Simulation summary

In3PSb2 in P3m1 by DFT-LDA -> near-Fermi-level density of states (DOS, window half-width ≈ 0.2 eV) 0.057 states/eV per atom
Ti3TeO5 in P31m by SevenNet-0+D3(BJ) (machine-learned potential) (remark: without LO-TO splitting) -> top zone-centre optical mode 527 cm⁻¹
In7PAs6 in R3m, at 4 GPa by DFT (PBEsol) (remark: without LO-TO splitting) -> top zone-centre optical mode 332 cm⁻¹
YAgS2 in C2 by vdW-DF3-opt1 -> E_f -1.5 eV per atom
CaIn2Cl4 in C2/m by r2SCAN+rVV10 (remark: doubtful: two programs disagree under rVV10) -> lattice parameter a 12.97 Å
SrMgIn2Al in I-4m2 by DFT (PBEsol) -> resistivity–mean free path product in the basal plane 18.64 10⁻¹⁶ Ω m², c-axis resistivity scaling figure of merit (ρ0λ) 46.55 10⁻¹⁶ Ω m², Voigt-Reuss-Hill Poisson ratio ν_VRH 0.239, speed of sound (longitudinal, polycrystalline) 4.187 km/s, transverse wave speed cT in a polycrystalline solid 2.452 km/s, Debye temperature (elastic) 274.5 K
ZrAsSe in Immm by DFT-LDA -> calculated band-gap energy 0.0 eV
CsAgC2 in C2/m by AFQMC -> atomization energy per atom 4.360 eV per atom
RuRh3Au4 in C222 by DFT (PBEsol) -> average distance between Ru and its 12 nearest neighbours 2.774 Å
InGa4Sb2P3 in Cm by PET-MAD-S 1.6+D3(BJ) (machine-learned potential) -> E_f -0.3 eV per atom
Ca3Al2As4 in C2/c, -2.4% biaxial strain in the (010) plane by PET-MAD-S 1.6 (machine-learned potential) -> strain energy 10.34 meV/atom, direction-averaged in-plane stress σip (positive for tension) -3.015 GPa
TiAg2Al in Fm-3m by PET-OMAD-S (machine-learned potential) -> mean atomic volume 16 Å^3/atom
AgPS in Pnma, +2.4% biaxial strain in the (001) plane, other dimensions held by DFT (r2SCAN) -> lowest zone-centre optic mode frequency (negative when imaginary) 23.69 cm⁻¹
ordered Sn0.125Si0.875 in P-4m2, +2.4% biaxial strain in the (001) plane, other dimensions held by DFT (r2SCAN) -> strain energy 15.23 meV/atom, direction-averaged in-plane stress σip (positive for tension) 4.453 GPa
BSiAsN4 in R3 by hybrid DFT (HSE06) -> calculated band-gap energy 5.4 eV
CsZnAs in P-6m2 by LAK -> conduction-band effective mass 0.10 m_0
ferrous pyrophosphate (Fe2P2O7) in C2/m by HSEsol -> magnetic moment per atom 0.7 μB/atom
CaHf2Ir2 in I4/mmm, on the lattice of CaNb2Ir2 by DFT (r2SCAN) -> electron-phonon resistivity at 300 K 33 micro-ohm cm
Ba2CaMgC4O12 in Pm by DFT (PBEsol) -> conduction-band effective mass 2.02 m_0
ZnCdOS in Cc by vdW-DF2 -> mean atomic volume 20 Å^3/atom
AGSe (AgGaSe2) in P-4m2 by DFT (r2SCAN) -> calculated band-gap energy 0.3 eV [expt.: AgGaSe2 (I-42d): band gap 1.83 eV (direct)]
LaTiPd2 in P4/mmm, on the lattice of LaScPd2 by DFT (r2SCAN) -> c-axis resistivity scaling figure of merit (ρ0λ) 15.03 10⁻¹⁶ Ω m²
TiAg5 in P4/mmm by hybrid DFT (HSE06) (remark: doubtful: a missing or small moment may come from starting with too little spin, or none) -> mean atomic volume 18 Å^3/atom
kesterite Ag2ZnGeS4, on the lattice of Ag2ZnSiS4 by hybrid DFT (HSE06) -> calculated band-gap energy 2.3 eV [expt.: unstrained Ag2ZnGeS4 (tetragonal, I-42m): band gap 2.5 eV]